NaCuAl2O4 (P-6m2) was studied in SevenNet-l3i5 (machine-learned potential), where its E_f equals -2.17 eV/atom.